r2SCAN predicts that B2BaGeSe6 in P1, #1 (remark: signs depend on the cell's orientation) has a piezoelectric coefficient e21 of 0.10 C/m2, a piezoelectric coefficient e22 of -0.02 C/m2, a piezoelectric coefficient e23 of 0.02 C/m2, a piezoelectric coefficient e24 of 0.14 C/m2, a piezoelectric coefficient e25 of 0.05 C/m2 and a piezoelectric coefficient e26 of -0.22 C/m2.
r²SCAN and r²SCAN+rVV10 gives MoS4W in Cmm2, #35 a refractive index for light polarized along the a axis of 3.725, a refractive index for polarisation parallel to the b-axis of 2.305 and a nc of 3.696.
r²SCAN with spin–orbit coupling gives RbSb2 in C2/m, #12 (remark: The undoped crystal's own electrons and holes change the coefficient by 10 μV/K or more up to 10¹⁸ per cm³ at 600 K and up to 10¹⁹ at 900 K, and the second set's often at heavier doping and lower temperature too. Those values, of which some even have their sign reversed, hang on the gap, and on giving electrons and holes the same relaxation time. r2SCAN usually makes a gap too narrow. HSE06 gives these bands a gap of 0.83 eV) an undoped electrical conductivity over relaxation time along the third principal axis at 300 K of 6.2e-06 ×10¹⁸ per Ω m s, an undoped electrical conductivity over relaxation time along the third principal axis at 600 K of 0.0078 ×10¹⁸ per Ω m s and an undoped electrical conductivity over relaxation time along the third principal axis at 900 K of 0.10 ×10¹⁸ per Ω m s.
r2SCAN predicts that HfZrO4 in P21/c has a maximum polar-mode LO frequency ωLO of 738 cm^-1.
r2SCAN predicts that KPd2O3 in R-3m (at 600 K) has a median heat-carrier speed in the most thermally conductive direction of 2.3 km/s and a κ-weighted median phonon lifetime for transport along the most conductive direction of 4.4 ps.
r²SCAN with spin–orbit coupling gives CB electrons in Se4SnTe in C2/m, #12 (remark: The undoped crystal's own electrons and holes change the coefficient by 10 μV/K or more up to 10¹⁸ per cm³ at 300 K, up to 10¹⁹ at 600 K and up to 10²⁰ at 900 K, and the second set's often at heavier doping and lower temperature too. Those values hang on the gap, and on giving electrons and holes the same relaxation time. r2SCAN usually makes a gap too narrow. HSE06 gives these bands a gap of 0.47 eV) a (PF/τ)_max (300 K, abs(S) ≥ 100 μV/K) of 7.0 ×10¹⁰ W/(m K² s).
r2SCAN gives F2O3TeZn2 in Pnma, #62 a Frohlich coupling strength for holes of 8.49 and a mean longitudinal optical phonon energy of 51 meV.
r2SCAN gives tetragonal Na3S4Sb a longitudinal e_max of 0.39 C/m2 and a hydrostatic d coefficient magnitude of 0.0 pC/N.
r²SCAN with spin–orbit coupling gives hole transport in N3Sr2W in P-1, #2 (remark: The undoped crystal's own electrons and holes change the coefficient by 10 μV/K or more up to 10¹⁹ per cm³ at 900 K, and the second set's often at heavier doping and lower temperature too. Those values, of which some even have their sign reversed, hang on the gap, and on giving electrons and holes the same relaxation time. r2SCAN usually makes a gap too narrow. HSE06 gives these bands a gap of 1.71 eV) a Seebeck coefficient α for a doping density of 1e+18/cm³ at 900 K of -226 uV/K, a Seebeck coefficient α for a doping density of 1e+19/cm³ at 900 K of 548 uV/K, a Seebeck coefficient α for a doping density of 1e+20/cm³ at 900 K of 383 uV/K and a Seebeck coefficient α for a doping density of 1e+21/cm³ at 900 K of 179 uV/K.
r2SCAN gives Zr3Rh4 in R-3 an energy below which phonons contribute half of the electrical resistivity at 77 K of 7.3 meV.
r²SCAN+rVV10 gives Mn3Si2Te6 in P-31c, #163 (600 K) a phonon thermal conductivity (κph) of 0.75 W/mK, a κ_lat without phonon-isotope scattering of 0.75 W/mK, a lattice contribution to the thermal conductivity with 100 nm grains of 0.66 W/mK, a phonon thermal diffusivity of 0.50 mm²/s, a constant-volume heat capacity of 1.49 MJ/(m³ K) and a heat-capacity-weighted anharmonic linewidth-to-frequency ratio in percent of 6.5.
r²SCAN+rVV10 predicts that BrClNi2Se2 in Pmm2, #25 (remark: has imaginary modes) has a largest imaginary phonon frequency of -171 cm^-1 and a phonon cutoff frequency of 326 cm^-1.
r2SCAN gives MgO in R-3m (at 300 K) a κph ∥ a of 23 W/mK, a lattice thermal conductivity along the b axis of 23 W/mK and a lattice part of the thermal conductivity along c of 15 W/mK. Experiment gives MgO (Fm-3m) a thermal conductivity of 36 W/(m K) (approximate value). Experiment gives MgO (magnesia, Fm-3m) a thermal conductivity of 37 W/(m K) (298 K).
HSE06 with spin–orbit coupling predicts that hole transport in CsCl-type BeTi has a Seebeck coefficient α for a doping density of 1e+18/cm³ at 900 K of 31 uV/K, a Seebeck coefficient α for a doping density of 1e+19/cm³ at 900 K of 31 uV/K, a Seebeck coefficient α for a doping density of 1e+20/cm³ at 900 K of 32 uV/K and a Seebeck coefficient α for a doping density of 1e+21/cm³ at 900 K of 40 uV/K.
r²SCAN+rVV10 and r²SCAN gives Se2TlY in R-3m, #166 a mean longitudinal optical phonon energy of 21 meV.
HSE06 with spin–orbit coupling gives CB electrons in Ag2GeMgSe4 in I-4, #82 a (PF/τ)_max (600 K, abs(S) ≥ 100 μV/K) of 4.2 ×10¹⁰ W/(m K² s) and a (PF/τ)_max (900 K, abs(S) ≥ 100 μV/K) of 9.6 ×10¹⁰ W/(m K² s).
r²SCAN with spin–orbit coupling gives hole transport in alpha-CaH2 a Seebeck coefficient α for a doping density of 1e+18/cm³ at 600 K of 737 uV/K, a Seebeck coefficient α for a doping density of 1e+19/cm³ at 600 K of 539 uV/K, a Seebeck coefficient α for a doping density of 1e+20/cm³ at 600 K of 342 uV/K and a Seebeck coefficient α for a doping density of 1e+21/cm³ at 600 K of 155 uV/K.
r²SCAN+rVV10 gives AgBiCa in P63mc, #186 a shortest Ag–Bi bond length of 2.89 angstrom and a shortest Ca–Ag bond length of 3.13 angstrom.
r2SCAN gives BeSe4Zn3 in P-43m, #215 a slope of Eg(T) at 300 K from lattice expansion alone of -0.11 meV/K, a zero-point lattice expansion (ZPLE) contribution to the band gap ZPR of -27 meV and a lattice-expansion term of the band-gap renormalisation at 300 K of -47 meV.
r2SCAN gives Sc3SnB in Pm-3m (remark: without LO-TO splitting) a highest optical phonon frequency at Γ of 485 cm^-1.
r2SCAN predicts that LaGaOS2 in Pbcm (at 300 K) has a median free path ℓ of the phonons that carry heat of 16 nm, a median speed of heat-carrying phonons of 2.5 km/s and a τ_median of heat-conducting phonons of 6.6 ps.
r²SCAN with spin–orbit coupling predicts that CB electrons in Ca3Sb4Sr2 in P21/c, #14 (remark: The undoped crystal's own electrons and holes change the coefficient by 10 μV/K or more up to 10¹⁸ per cm³ at 300 K, up to 10²⁰ at 600 K and up to 10²⁰ at 900 K, and the second set's often at heavier doping and lower temperature too. Those values hang on the gap, and on giving electrons and holes the same relaxation time. r2SCAN usually makes a gap too narrow. HSE06 gives these bands a gap of 0.52 eV) has a Seebeck coefficient α for a doping density of 1e+18/cm³ at 900 K of -94 uV/K, a Seebeck coefficient α for a doping density of 1e+19/cm³ at 900 K of -106 uV/K, a Seebeck coefficient α for a doping density of 1e+20/cm³ at 900 K of -190 uV/K and a Seebeck coefficient α for a doping density of 1e+21/cm³ at 900 K of -145 uV/K.
PBEsol+U gives triclinic CuO4W an ε(0) of 17.2.
r2SCAN gives AgCuO4Y2 in P-6m2, #187 (remark: signs depend on the cell's orientation) a second-harmonic generation coefficient d22 of 1.84 pm/V.